DFT results

| Crystal | Space group | Functional | Remark | ΔE_mix vs. C2/c AuAlS2 and C2/c AuAlSe2 [meV per atom] |
|---|---|---|---|---|
| triclinic Au2Al2Se3S | P1, No. 1 | r2SCAN+rVV10 | doubtful: it includes the strain energy of another functional's geometry | 8.344 |